Relaxed structures from a DFT study of In at the coincidence interface of Mo(110) with N-terminated TiN(111)

They can include metastable forms and reference structures, such as a clean host or a free molecule. Learned potentials proposed many of the starting structures, and made any amorphous part.

A periodic cell (InMo82N52Ti39), relaxed in r2SCAN with the first 40 atoms held:
174
Lattice="7.2762 2.5725 0 -1.819 12.8626 0 -0.2757 -3.5504 21.373" pbc="T T T"
Ti 0.015 -1.74 17.378
Ti 2.944 -1.738 17.407
Ti 1.447 0.794 17.412
Ti 4.363 0.821 17.388
Ti 2.827 3.326 17.446
Ti 5.783 3.336 17.439
Ti 4.052 11.103 17.44
Ti -0.108 3.313 17.484
Ti 4.223 5.902 17.507
Ti -0.28 8.522 17.497
Ti 1.272 5.947 17.57
Ti 2.655 8.497 17.606
Ti 5.615 8.504 17.551
N -0.018 -0.075 18.58
N 2.939 -0.001 18.638
N 1.364 2.379 18.619
N 4.292 2.438 18.578
N 1.493 -2.5 18.743
N 5.896 0.07 18.739
N 2.763 4.922 18.721
N 5.657 4.893 18.734
N -0.099 4.889 18.769
N 4.308 7.502 18.804
N 2.532 10.395 18.79
N 5.403 10.395 18.83
N 1.118 7.726 18.938
Mo 1.327 3.854 20.045
Mo 0.167 -1.526 20.117
Mo 2.932 -1.48 20.129
Mo 4.039 3.883 20.07
Mo 5.771 6.43 20.092
Mo 2.882 6.502 20.074
Mo -0.609 1.146 20.228
Mo 2.06 1.147 20.243
Mo 4.737 1.131 20.185
Mo -0.511 8.806 20.2
Mo 3.935 11.397 20.162
Mo 0.17 6.25 20.304
Mo 4.79 8.903 20.287
Mo 2.164 9.014 20.381
Mo 1.466 3.441 1.004
Mo 4.181 3.443 1.032
Mo 6 6.037 0.961
Mo 0.535 6.057 0.998
Mo 3.251 6.052 0.97
Mo 2.373 8.616 1.014
Mo 5.081 8.635 1.015
Mo 2.342 0.888 1.077
Mo 6.906 3.438 1.051
Mo -0.379 8.592 1.101
Mo -1.289 11.18 1.108
Mo 1.449 11.166 1.127
Mo 4.179 11.154 1.103
Mo 3.271 13.769 1.144
Mo 2.346 4.75 3.246
Mo 0.5 2.182 3.266
Mo 3.23 2.176 3.275
Mo 5.973 2.174 3.295
Mo -0.359 4.739 3.26
Mo 5.061 4.748 3.257
Mo 1.469 7.308 3.277
Mo 4.192 7.313 3.253
Mo 0.541 9.871 3.311
Mo 3.276 9.876 3.302
Mo 6.011 9.872 3.282
Mo -0.394 12.452 3.297
Mo 2.345 12.451 3.313
Mo 5.07 12.457 3.338
Mo 2.301 0.844 5.45
Mo 1.462 3.457 5.509
Mo 4.179 3.487 5.455
Mo 6.888 3.458 5.482
Mo 0.532 6.026 5.49
Mo 3.266 6.035 5.5
Mo 5.986 6.038 5.486
Mo -0.379 8.586 5.514
Mo 2.359 8.586 5.503
Mo 5.087 8.598 5.494
Mo -1.292 11.144 5.503
Mo 1.431 11.14 5.509
Mo 4.178 11.145 5.504
Mo 3.222 13.739 5.532
Mo 1.385 -0.442 7.721
Mo 6.033 2.135 7.697
Mo 0.407 2.166 7.725
Mo -0.334 4.79 7.709
Mo 2.366 4.835 7.747
Mo 5.094 4.758 7.735
Mo 1.486 7.341 7.736
Mo 4.226 7.342 7.734
Mo 2.351 12.335 7.724
In 3.22 2.105 7.765
Mo -1.252 7.308 7.753
Mo 0.51 9.847 7.769
Mo 3.273 9.851 7.763
Mo 5.041 12.414 7.761
Mo 4.603 0.8 10.028
Mo 5.579 8.445 10.048
Mo -0.214 8.457 10.035
Mo 4.188 11.037 10.033
Mo -1.6 11.062 10.035
Mo 1.292 11.058 10.026
Mo 1.557 0.753 10.076
Mo -0.12 3.317 10.061
Mo 5.849 3.297 10.069
Mo 2.828 3.44 10.134
Mo 1.209 5.889 10.068
Mo 4.193 5.893 10.092
Mo 2.677 8.451 10.052
N 0.073 -0.039 11.295
N 3.052 -0.047 11.277
N 1.375 2.538 11.324
N 4.357 2.536 11.314
N 5.705 5.1 11.335
N -0.193 10.192 11.316
N 2.704 10.188 11.324
N 5.608 10.175 11.342
N 4.152 12.784 11.298
N -0.217 5.069 11.358
N 2.724 5.123 11.367
N 1.231 7.618 11.355
N 4.143 7.628 11.364
Ti 1.531 -0.924 12.521
Ti 2.901 1.672 12.53
Ti 5.857 1.67 12.525
Ti 2.637 11.927 12.533
Ti -0.061 1.689 12.567
Ti 1.322 4.224 12.591
Ti 4.27 4.246 12.57
Ti -0.198 6.776 12.618
Ti 2.728 6.783 12.634
Ti 5.655 6.799 12.609
Ti -1.706 9.343 12.563
Ti 1.228 9.344 12.598
Ti 4.148 9.35 12.607
N 0.066 -1.79 13.731
N 1.461 0.788 13.72
N 4.403 0.789 13.719
N 5.781 3.363 13.737
N -0.117 3.372 13.791
N 2.832 3.364 13.759
N 1.272 5.933 13.82
N 4.214 5.936 13.811
N -0.234 8.489 13.799
N 2.691 8.489 13.816
N 5.617 8.502 13.822
N 1.181 11.066 13.755
N 4.113 11.062 13.775
Ti 0.013 -0.075 14.978
Ti 2.95 -0.084 14.981
Ti 5.879 -0.09 15
Ti 1.384 2.483 14.988
Ti 4.338 2.499 14.982
Ti 2.764 5.055 15.035
Ti 5.713 5.056 15.01
Ti -0.285 10.203 15.02
Ti 2.653 10.201 15.046
Ti -0.172 5.056 15.076
Ti 1.239 7.634 15.106
Ti 4.166 7.637 15.098
Ti 5.591 10.205 15.075
N 1.486 -0.923 16.185
N 4.42 -0.922 16.216
N -0.065 1.633 16.211
N 2.883 1.641 16.182
N 5.824 1.647 16.174
N 4.269 4.204 16.24
N -1.74 9.36 16.249
N 1.32 4.207 16.285
N -0.21 6.773 16.341
N 2.722 6.775 16.344
N 5.661 6.771 16.308
N 4.123 9.346 16.338
N 1.204 9.352 16.303

A periodic cell (InMo82N52Ti39), relaxed in r2SCAN with the first 40 atoms held:
174
Lattice="7.2762 2.5725 0 -1.819 12.8626 0 -0.2757 -3.5504 21.373" pbc="T T T"
Ti 0.015 -1.74 17.378
Ti 2.944 -1.738 17.407
Ti 1.447 0.794 17.412
Ti 4.363 0.821 17.388
Ti 2.827 3.326 17.446
Ti 5.783 3.336 17.439
Ti 4.052 11.103 17.44
Ti -0.108 3.313 17.484
Ti 4.223 5.902 17.507
Ti -0.28 8.522 17.497
Ti 1.272 5.947 17.57
Ti 2.655 8.497 17.606
Ti 5.615 8.504 17.551
N -0.018 -0.075 18.58
N 2.939 -0.001 18.638
N 1.364 2.379 18.619
N 4.292 2.438 18.578
N 1.493 -2.5 18.743
N 5.896 0.07 18.739
N 2.763 4.922 18.721
N 5.657 4.893 18.734
N -0.099 4.889 18.769
N 4.308 7.502 18.804
N 2.532 10.395 18.79
N 5.403 10.395 18.83
N 1.118 7.726 18.938
Mo 1.327 3.854 20.045
Mo 0.167 -1.526 20.117
Mo 2.932 -1.48 20.129
Mo 4.039 3.883 20.07
Mo 5.771 6.43 20.092
Mo 2.882 6.502 20.074
Mo -0.609 1.146 20.228
Mo 2.06 1.147 20.243
Mo 4.737 1.131 20.185
Mo -0.511 8.806 20.2
Mo 3.935 11.397 20.162
Mo 0.17 6.25 20.304
Mo 4.79 8.903 20.287
Mo 2.164 9.014 20.381
Mo 1.474 3.442 1.001
Mo 4.185 3.444 1.033
Mo 6.911 3.441 1.046
Mo 6.005 6.031 0.97
Mo 0.537 6.053 1.004
Mo 3.26 6.054 0.962
Mo 2.375 8.616 1.017
Mo 5.088 8.633 1.009
Mo 2.349 0.884 1.082
Mo -0.37 8.587 1.095
Mo -1.281 11.182 1.114
Mo 1.452 11.159 1.117
Mo 4.187 11.158 1.108
Mo 3.276 13.772 1.145
Mo -0.352 4.743 3.248
Mo 0.518 2.178 3.267
Mo 3.238 2.183 3.285
Mo 5.979 2.177 3.286
Mo 2.369 4.742 3.261
Mo 5.07 4.751 3.261
Mo 1.484 7.307 3.267
Mo 4.205 7.312 3.256
Mo 0.543 9.88 3.321
Mo 3.289 9.874 3.297
Mo 6.023 9.873 3.289
Mo 2.353 12.45 3.308
Mo 5.095 12.447 3.321
Mo -0.378 12.456 3.3
Mo 2.352 0.879 5.491
Mo 1.452 3.471 5.481
Mo 4.205 3.458 5.511
Mo 6.924 3.479 5.465
Mo 0.558 6.027 5.493
Mo 3.278 6.03 5.495
Mo 6.01 6.037 5.496
Mo -0.346 8.576 5.501
Mo 2.373 8.586 5.499
Mo 5.106 8.593 5.495
Mo 1.456 11.141 5.506
Mo 4.184 11.141 5.507
Mo -1.304 11.159 5.528
Mo 3.226 13.699 5.458
Mo 1.491 -0.457 7.709
Mo 3.136 2.139 7.706
Mo 0.545 2.168 7.731
Mo -0.291 4.783 7.724
Mo 2.419 4.79 7.72
Mo 1.512 7.327 7.737
Mo 4.247 7.354 7.722
Mo 5.12 12.34 7.738
Mo 2.324 12.419 7.735
In 5.955 2.099 7.771
Mo 5.111 4.84 7.758
Mo -1.23 7.293 7.752
Mo 0.544 9.847 7.763
Mo 3.287 9.858 7.766
Mo 2.668 8.448 10.036
Mo -0.21 8.458 10.036
Mo 4.177 11.046 10.028
Mo -1.586 11.077 10.015
Mo 1.3 11.059 10.032
Mo 1.534 0.739 10.062
Mo 4.481 0.762 10.072
Mo -0.143 3.331 10.087
Mo 2.852 3.313 10.06
Mo 1.222 5.883 10.057
Mo 4.14 5.901 10.075
Mo 5.572 8.454 10.055
Mo 5.814 3.451 10.158
N 0.049 -0.052 11.308
N 3.01 -0.056 11.303
N 1.38 2.542 11.318
N 4.34 2.538 11.32
N -0.217 10.202 11.304
N 2.704 10.18 11.325
N 5.602 10.185 11.335
N 4.152 12.796 11.285
N -0.217 5.075 11.36
N 2.713 5.085 11.352
N 5.66 5.146 11.358
N 1.229 7.611 11.351
N 4.136 7.634 11.357
Ti 1.516 -0.913 12.53
Ti -0.067 1.679 12.541
Ti 5.845 1.656 12.522
Ti 2.639 11.924 12.529
Ti 2.882 1.688 12.551
Ti 1.311 4.244 12.594
Ti 4.258 4.235 12.579
Ti -0.208 6.782 12.618
Ti 2.723 6.788 12.617
Ti 5.651 6.788 12.623
Ti -1.719 9.345 12.563
Ti 1.215 9.346 12.586
Ti 4.144 9.348 12.609
N 0.06 -1.789 13.731
N 1.447 0.79 13.725
N 4.395 0.787 13.721
N 5.776 3.363 13.736
N -0.123 3.368 13.792
N 2.821 3.369 13.767
N 1.267 5.939 13.818
N 4.203 5.937 13.811
N -0.24 8.491 13.796
N 2.683 8.493 13.813
N 5.612 8.499 13.818
N 1.174 11.067 13.752
N 4.103 11.062 13.776
Ti 0.001 -0.073 14.977
Ti 2.95 -0.086 14.985
Ti 5.874 -0.088 14.996
Ti 1.375 2.484 14.99
Ti 4.332 2.499 14.988
Ti 2.757 5.058 15.039
Ti 5.705 5.058 15.008
Ti -0.289 10.201 15.022
Ti 2.648 10.2 15.047
Ti -0.176 5.062 15.078
Ti 1.236 7.632 15.099
Ti 4.162 7.64 15.099
Ti 5.586 10.207 15.069
N 1.482 -0.924 16.184
N 4.418 -0.925 16.216
N -0.069 1.633 16.211
N 2.877 1.64 16.183
N 5.82 1.647 16.176
N 4.267 4.206 16.241
N 1.316 4.206 16.284
N -0.212 6.775 16.341
N 2.72 6.775 16.343
N 5.658 6.774 16.309
N 4.122 9.347 16.337
N -1.743 9.36 16.25
N 1.201 9.351 16.3

A periodic cell (InMo82N52Ti39), relaxed in r2SCAN with the first 40 atoms held:
174
Lattice="7.2762 2.5725 0 -1.819 12.8626 0 -0.2757 -3.5504 21.373" pbc="T T T"
Ti 0.015 -1.74 17.378
Ti 2.944 -1.738 17.407
Ti 1.447 0.794 17.412
Ti 4.363 0.821 17.388
Ti 2.827 3.326 17.446
Ti 5.783 3.336 17.439
Ti 4.052 11.103 17.44
Ti -0.108 3.313 17.484
Ti 4.223 5.902 17.507
Ti -0.28 8.522 17.497
Ti 1.272 5.947 17.57
Ti 2.655 8.497 17.606
Ti 5.615 8.504 17.551
N -0.018 -0.075 18.58
N 2.939 -0.001 18.638
N 1.364 2.379 18.619
N 4.292 2.438 18.578
N 1.493 -2.5 18.743
N 5.896 0.07 18.739
N 2.763 4.922 18.721
N 5.657 4.893 18.734
N -0.099 4.889 18.769
N 4.308 7.502 18.804
N 2.532 10.395 18.79
N 5.403 10.395 18.83
N 1.118 7.726 18.938
Mo 1.327 3.854 20.045
Mo 0.167 -1.526 20.117
Mo 2.932 -1.48 20.129
Mo 4.039 3.883 20.07
Mo 5.771 6.43 20.092
Mo 2.882 6.502 20.074
Mo -0.609 1.146 20.228
Mo 2.06 1.147 20.243
Mo 4.737 1.131 20.185
Mo -0.511 8.806 20.2
Mo 3.935 11.397 20.162
Mo 0.17 6.25 20.304
Mo 4.79 8.903 20.287
Mo 2.164 9.014 20.381
Mo 1.459 3.438 1.004
Mo 4.174 3.443 1.04
Mo 6.897 3.442 1.046
Mo 5.991 6.036 0.966
Mo 0.523 6.056 1.006
Mo 3.247 6.058 0.962
Mo 2.364 8.618 1.017
Mo 5.074 8.639 1.008
Mo 2.336 0.885 1.076
Mo -0.383 8.591 1.098
Mo -1.295 11.186 1.118
Mo 1.44 11.162 1.122
Mo 4.169 11.161 1.109
Mo 3.258 13.769 1.14
Mo -0.384 4.746 3.243
Mo 2.334 4.75 3.244
Mo 0.492 2.177 3.257
Mo 3.22 2.175 3.287
Mo 5.954 2.171 3.293
Mo 5.043 4.753 3.257
Mo 1.454 7.308 3.273
Mo 4.182 7.308 3.263
Mo 0.525 9.875 3.316
Mo 3.262 9.875 3.295
Mo 5.992 9.875 3.29
Mo 5.064 12.449 3.326
Mo -0.403 12.455 3.3
Mo 2.316 12.463 3.329
Mo 6.835 3.424 5.445
Mo 2.292 0.884 5.529
Mo 1.433 3.487 5.454
Mo 4.141 3.464 5.474
Mo 0.516 6.031 5.494
Mo 3.238 6.032 5.491
Mo 5.991 6.025 5.509
Mo -0.396 8.584 5.515
Mo 2.335 8.593 5.502
Mo 5.057 8.596 5.49
Mo -1.322 11.143 5.505
Mo 1.421 11.145 5.505
Mo 4.14 11.156 5.516
Mo 3.232 13.72 5.505
Mo 1.403 -0.53 7.706
Mo 5.91 2.136 7.709
Mo 3.308 2.154 7.702
Mo -0.395 4.828 7.732
Mo 2.346 4.765 7.729
Mo 4.946 4.767 7.741
Mo -1.285 7.321 7.749
Mo 1.461 7.327 7.743
Mo 4.181 7.351 7.716
In 0.488 2.122 7.766
Mo 0.491 9.84 7.767
Mo 3.246 9.864 7.763
Mo 2.267 12.409 7.753
Mo 5.006 12.41 7.764
Mo -0.21 8.449 10.047
Mo 2.68 8.44 10.044
Mo 1.306 11.047 10.031
Mo 4.184 11.035 10.032
Mo -1.6 11.057 10.022
Mo 1.653 0.78 10.051
Mo 4.563 0.764 10.053
Mo 2.888 3.288 10.079
Mo 5.883 3.311 10.079
Mo -0.138 3.412 10.121
Mo 1.264 5.879 10.086
Mo 4.205 5.883 10.069
Mo 5.573 8.446 10.059
N 3.046 -0.072 11.303
N 0.105 -0.041 11.281
N 1.397 2.537 11.325
N 4.398 2.539 11.3
N 5.7 5.096 11.335
N -0.194 10.194 11.314
N 2.711 10.173 11.333
N 5.61 10.176 11.346
N 4.178 12.778 11.302
N -0.203 5.097 11.371
N 2.76 5.084 11.352
N 1.235 7.612 11.361
N 4.145 7.624 11.36
Ti 1.53 -0.92 12.519
Ti -0.039 1.673 12.546
Ti 2.914 1.683 12.536
Ti 5.87 1.654 12.525
Ti 2.656 11.919 12.538
Ti 1.333 4.236 12.592
Ti 4.274 4.252 12.583
Ti -0.195 6.771 12.636
Ti 2.731 6.789 12.617
Ti 5.667 6.782 12.604
Ti -1.692 9.339 12.573
Ti 1.23 9.343 12.596
Ti 4.158 9.342 12.61
N 0.076 -1.793 13.735
N 1.469 0.787 13.721
N 4.409 0.786 13.72
N 5.796 3.361 13.733
N -0.108 3.364 13.784
N 2.84 3.363 13.76
N 1.283 5.929 13.82
N 4.221 5.939 13.81
N -0.227 8.484 13.802
N 2.696 8.489 13.82
N 5.622 8.494 13.824
N 1.189 11.064 13.755
N 4.118 11.058 13.78
Ti 0.015 -0.077 14.977
Ti 2.956 -0.087 14.984
Ti 5.882 -0.088 14.998
Ti 1.391 2.482 14.984
Ti 4.35 2.497 14.985
Ti 2.774 5.053 15.037
Ti 5.722 5.053 15.008
Ti -0.28 10.2 15.022
Ti -0.166 5.053 15.073
Ti 1.244 7.629 15.103
Ti 4.173 7.633 15.098
Ti 2.659 10.196 15.054
Ti 5.593 10.206 15.077
N 1.489 -0.923 16.186
N 4.423 -0.925 16.216
N -0.059 1.632 16.209
N 2.887 1.64 16.181
N 5.827 1.646 16.176
N 4.274 4.204 16.24
N 1.322 4.205 16.284
N -0.208 6.772 16.342
N 2.725 6.772 16.343
N 5.665 6.77 16.309
N 1.205 9.35 16.303
N 4.127 9.343 16.338
N -1.738 9.359 16.252

A periodic cell (InMo82N52Ti39), relaxed in r2SCAN with the first 40 atoms held:
174
Lattice="7.2762 2.5725 0 -1.819 12.8626 0 -0.2757 -3.5504 21.373" pbc="T T T"
Ti 0.015 -1.74 17.378
Ti 2.944 -1.738 17.407
Ti 1.447 0.794 17.412
Ti 4.363 0.821 17.388
Ti 2.827 3.326 17.446
Ti 5.783 3.336 17.439
Ti 4.052 11.103 17.44
Ti -0.108 3.313 17.484
Ti 4.223 5.902 17.507
Ti -0.28 8.522 17.497
Ti 1.272 5.947 17.57
Ti 2.655 8.497 17.606
Ti 5.615 8.504 17.551
N -0.018 -0.075 18.58
N 2.939 -0.001 18.638
N 1.364 2.379 18.619
N 4.292 2.438 18.578
N 1.493 -2.5 18.743
N 5.896 0.07 18.739
N 2.763 4.922 18.721
N 5.657 4.893 18.734
N -0.099 4.889 18.769
N 4.308 7.502 18.804
N 2.532 10.395 18.79
N 5.403 10.395 18.83
N 1.118 7.726 18.938
Mo 1.327 3.854 20.045
Mo 0.167 -1.526 20.117
Mo 2.932 -1.48 20.129
Mo 4.039 3.883 20.07
Mo 5.771 6.43 20.092
Mo 2.882 6.502 20.074
Mo -0.609 1.146 20.228
Mo 2.06 1.147 20.243
Mo 4.737 1.131 20.185
Mo -0.511 8.806 20.2
Mo 3.935 11.397 20.162
Mo 0.17 6.25 20.304
Mo 4.79 8.903 20.287
Mo 2.164 9.014 20.381
Mo 1.476 3.437 1.008
Mo 4.19 3.446 1.03
Mo 6.912 3.442 1.045
Mo 6.007 6.035 0.962
Mo 0.54 6.054 0.999
Mo 3.26 6.052 0.967
Mo 2.378 8.615 1.011
Mo 5.087 8.636 1.013
Mo 2.349 0.887 1.079
Mo -0.369 8.591 1.099
Mo -1.278 11.185 1.117
Mo 1.455 11.162 1.122
Mo 4.185 11.155 1.1
Mo 3.276 13.77 1.149
Mo -0.348 4.744 3.248
Mo 2.367 4.748 3.246
Mo 4.21 7.315 3.246
Mo 0.515 2.181 3.27
Mo 3.247 2.178 3.284
Mo 5.981 2.183 3.296
Mo 5.085 4.741 3.272
Mo 1.486 7.309 3.272
Mo 0.559 9.871 3.306
Mo 3.284 9.882 3.308
Mo 6.025 9.875 3.286
Mo 5.093 12.444 3.317
Mo -0.383 12.458 3.293
Mo 2.362 12.456 3.316
Mo 2.375 0.903 5.466
Mo 1.461 3.469 5.484
Mo 4.183 3.477 5.477
Mo 6.929 3.451 5.528
Mo 0.564 6.027 5.49
Mo 3.291 6.031 5.495
Mo 6.008 6.036 5.488
Mo -0.351 8.576 5.509
Mo 2.392 8.581 5.489
Mo 5.109 8.592 5.489
Mo -1.314 11.127 5.462
Mo 4.194 11.146 5.51
Mo 1.435 11.155 5.528
Mo 3.263 13.734 5.5
Mo 3.23 2.135 7.706
Mo 5.845 2.139 7.714
Mo -0.29 4.796 7.707
Mo 2.444 4.787 7.723
Mo 5.131 4.781 7.74
Mo 1.524 7.311 7.737
Mo 4.255 7.346 7.721
Mo 0.602 9.779 7.748
Mo 2.395 12.392 7.731
In 1.399 -0.465 7.778
Mo 0.531 2.264 7.756
Mo -1.228 7.306 7.758
Mo 3.314 9.856 7.761
Mo 5.071 12.43 7.756
Mo 4.534 0.759 10.046
Mo 2.671 8.447 10.041
Mo 5.561 8.444 10.038
Mo -0.215 8.464 10.038
Mo 1.305 11.044 10.011
Mo 4.188 11.038 10.035
Mo -0.184 3.336 10.072
Mo 2.826 3.325 10.073
Mo 5.855 3.312 10.07
Mo 1.21 5.884 10.06
Mo 4.161 5.893 10.065
Mo -1.698 11.052 10.073
Mo 1.557 0.874 10.181
N 3.035 -0.08 11.297
N 0.051 -0.044 11.318
N 4.35 2.547 11.299
N 1.338 2.594 11.341
N 2.719 5.09 11.349
N 5.66 5.103 11.34
N 1.227 7.613 11.347
N -0.21 10.204 11.307
N 2.69 10.188 11.312
N 5.606 10.173 11.338
N 4.13 12.772 11.323
N -0.227 5.082 11.357
N 4.136 7.625 11.356
Ti 1.518 -0.926 12.527
Ti 2.878 1.669 12.5
Ti 5.839 1.669 12.532
Ti 2.63 11.933 12.547
Ti -0.074 1.675 12.562
Ti 1.313 4.23 12.6
Ti 4.253 4.253 12.581
Ti -0.206 6.778 12.623
Ti 2.717 6.79 12.618
Ti 5.647 6.794 12.611
Ti -1.705 9.342 12.557
Ti 1.216 9.343 12.593
Ti 4.139 9.347 12.602
N 0.059 -1.792 13.735
N 1.451 0.79 13.721
N 4.391 0.791 13.721
N 5.77 3.364 13.74
N -0.128 3.368 13.791
N 2.82 3.365 13.765
N 1.267 5.933 13.814
N 4.202 5.94 13.81
N -0.243 8.489 13.8
N 2.684 8.492 13.815
N 5.61 8.503 13.819
N 1.174 11.066 13.754
N 4.106 11.061 13.776
Ti 0.001 -0.072 14.982
Ti 2.945 -0.081 14.984
Ti 5.88 -0.093 15.006
Ti 1.376 2.486 14.986
Ti 4.33 2.498 14.988
Ti 2.758 5.069 15.046
Ti 5.702 5.058 15.011
Ti -0.288 10.201 15.02
Ti -0.177 5.058 15.076
Ti 1.236 7.631 15.097
Ti 4.161 7.634 15.09
Ti 2.647 10.198 15.051
Ti 5.585 10.204 15.075
N 1.481 -0.923 16.185
N 4.417 -0.924 16.216
N -0.068 1.635 16.211
N 2.877 1.641 16.183
N 5.818 1.646 16.175
N 4.264 4.203 16.239
N 1.316 4.209 16.285
N -0.211 6.774 16.341
N 2.72 6.778 16.346
N 5.657 6.774 16.308
N 4.122 9.345 16.336
N -1.74 9.358 16.251
N 1.201 9.35 16.303

A periodic cell (InMo82N52Ti39), relaxed in r2SCAN with the first 40 atoms held:
174
Lattice="7.2762 2.5725 0 -1.819 12.8626 0 -0.2757 -3.5504 21.373" pbc="T T T"
Ti 0.015 -1.74 17.378
Ti 2.944 -1.738 17.407
Ti 1.447 0.794 17.412
Ti 4.363 0.821 17.388
Ti 2.827 3.326 17.446
Ti 5.783 3.336 17.439
Ti 4.052 11.103 17.44
Ti -0.108 3.313 17.484
Ti 4.223 5.902 17.507
Ti -0.28 8.522 17.497
Ti 1.272 5.947 17.57
Ti 2.655 8.497 17.606
Ti 5.615 8.504 17.551
N -0.018 -0.075 18.58
N 2.939 -0.001 18.638
N 1.364 2.379 18.619
N 4.292 2.438 18.578
N 1.493 -2.5 18.743
N 5.896 0.07 18.739
N 2.763 4.922 18.721
N 5.657 4.893 18.734
N -0.099 4.889 18.769
N 4.308 7.502 18.804
N 2.532 10.395 18.79
N 5.403 10.395 18.83
N 1.118 7.726 18.938
Mo 1.327 3.854 20.045
Mo 0.167 -1.526 20.117
Mo 2.932 -1.48 20.129
Mo 4.039 3.883 20.07
Mo 5.771 6.43 20.092
Mo 2.882 6.502 20.074
Mo -0.609 1.146 20.228
Mo 2.06 1.147 20.243
Mo 4.737 1.131 20.185
Mo -0.511 8.806 20.2
Mo 3.935 11.397 20.162
Mo 0.17 6.25 20.304
Mo 4.79 8.903 20.287
Mo 2.164 9.014 20.381
Mo 1.47 3.441 1.011
Mo 4.184 3.446 1.035
Mo 6.909 3.442 1.044
Mo 6.001 6.036 0.966
Mo 0.537 6.063 0.994
Mo 3.254 6.058 0.967
Mo 2.374 8.623 1.013
Mo 5.082 8.638 1.016
Mo 2.343 0.889 1.072
Mo -0.373 8.594 1.098
Mo -1.284 11.186 1.113
Mo 1.448 11.17 1.127
Mo 4.182 11.162 1.104
Mo 3.27 13.777 1.145
Mo -0.36 4.756 3.244
Mo 2.352 4.759 3.245
Mo 5.073 4.757 3.249
Mo 4.192 7.323 3.246
Mo 0.517 2.181 3.269
Mo 3.239 2.183 3.285
Mo 5.983 2.183 3.295
Mo 1.477 7.311 3.283
Mo 0.545 9.879 3.309
Mo 3.277 9.884 3.3
Mo 6.012 9.881 3.286
Mo -0.396 12.473 3.314
Mo 2.345 12.463 3.316
Mo 5.083 12.458 3.326
Mo 4.156 3.453 5.444
Mo 2.355 0.881 5.5
Mo 1.453 3.472 5.482
Mo 6.88 3.481 5.522
Mo 0.537 6.039 5.491
Mo 3.29 6.033 5.509
Mo 6.023 6.075 5.451
Mo -0.376 8.6 5.513
Mo 2.352 8.602 5.498
Mo 5.086 8.613 5.49
Mo -1.278 11.155 5.497
Mo 1.432 11.162 5.509
Mo 4.17 11.162 5.512
Mo 3.259 13.73 5.502
Mo 1.402 -0.44 7.72
Mo 6.006 2.061 7.685
Mo 0.716 2.215 7.744
Mo 3.285 2.183 7.715
Mo -0.332 4.783 7.712
Mo 2.325 4.825 7.727
Mo 1.471 7.342 7.732
Mo 4.173 7.399 7.733
Mo 2.296 12.415 7.745
In 5.162 4.753 7.777
Mo -1.258 7.309 7.757
Mo 0.507 9.859 7.767
Mo 3.26 9.882 7.757
Mo 5.036 12.413 7.761
Mo 2.668 8.448 10.049
Mo -0.212 8.456 10.039
Mo 4.179 11.031 10.035
Mo -1.597 11.067 10.03
Mo 1.3 11.056 10.021
Mo 1.549 0.741 10.078
Mo 4.56 0.768 10.053
Mo -0.123 3.316 10.091
Mo 2.829 3.313 10.069
Mo 5.846 3.279 10.084
Mo 1.23 5.88 10.064
Mo 4.159 5.931 10.107
Mo 5.593 8.435 10.066
N 0.051 -0.053 11.309
N 3.035 -0.06 11.289
N 1.376 2.53 11.328
N 4.338 2.537 11.311
N 2.725 5.074 11.343
N 5.689 5.087 11.345
N -0.194 10.192 11.315
N 2.703 10.179 11.33
N 5.604 10.174 11.345
N 4.164 12.779 11.298
N -0.207 5.066 11.361
N 1.227 7.608 11.355
N 4.141 7.633 11.364
Ti 1.522 -0.929 12.528
Ti 2.892 1.672 12.544
Ti 5.846 1.658 12.513
Ti 2.64 11.92 12.535
Ti -0.067 1.682 12.568
Ti 1.311 4.234 12.596
Ti 4.268 4.244 12.575
Ti -0.205 6.772 12.62
Ti 2.724 6.777 12.608
Ti 5.655 6.783 12.614
Ti -1.709 9.341 12.563
Ti 1.226 9.339 12.595
Ti 4.147 9.336 12.617
N 0.063 -1.797 13.735
N 1.453 0.783 13.723
N 4.399 0.782 13.721
N 5.776 3.356 13.739
N -0.119 3.364 13.79
N 2.828 3.362 13.762
N 1.273 5.933 13.818
N 4.208 5.933 13.807
N -0.236 8.484 13.799
N 2.688 8.484 13.818
N 5.616 8.493 13.822
N 1.179 11.062 13.756
N 4.111 11.054 13.777
Ti 0.006 -0.08 14.978
Ti 2.947 -0.087 14.984
Ti 5.876 -0.094 14.999
Ti 1.382 2.479 14.99
Ti 4.336 2.492 14.985
Ti 2.765 5.051 15.037
Ti 5.71 5.053 15.008
Ti -0.283 10.195 15.026
Ti -0.172 5.051 15.073
Ti 1.24 7.629 15.103
Ti 4.165 7.632 15.094
Ti 2.651 10.198 15.052
Ti 5.59 10.202 15.076
N 1.483 -0.927 16.185
N 4.418 -0.924 16.217
N -0.066 1.63 16.211
N 2.881 1.639 16.183
N 5.823 1.645 16.177
N 4.268 4.202 16.24
N 1.318 4.206 16.285
N -0.209 6.77 16.34
N 2.722 6.772 16.343
N 5.66 6.769 16.309
N 1.204 9.348 16.303
N 4.123 9.343 16.337
N -1.741 9.358 16.25
